RPBE gives the Al2Ru (001) surface (I4/mmm, No. 139) (slab: large) an adsorption energy of O by RPBE of -1.51 eV.
r2SCAN+U predicts that the Ni15MgSi8O32 (001) surface (C2/m, No. 12) (differently terminated) (remark: may be polar) has a surface energy of 2.39 J/m².